Simulation summary

amorphous InGaZnO₄ with a low mass density of 5.24 g cm⁻³, O vacancy holding one H (charge -1; with two electrons trapped on metals) by r2SCAN (remark: not checked against measurements; a learned potential made the glass; without the cell's charged background, about 0.2 eV higher per unit of positive charge; with the core hole its sign may differ; some sites may ionize in a larger cell; some sites include a lasting rearrangement of the glass; most sites are probably less stable than at charge +1) => defect-induced change in the average initial-state 1s binding energy of the same oxygen atoms within 4 Å of the defect (mean across 24 sites) -0.06 eV, initial-state O 1s binding energy shift (averaged over O atoms within 4 Å of the defect, relative to the same atoms in the defect-free structure, minimum of 24 sites) -0.22 eV, initial-state O 1s binding energy shift (averaged over O atoms within 4 Å of the defect, relative to the same atoms in the defect-free structure, maximum of 24 sites) 0.24 eV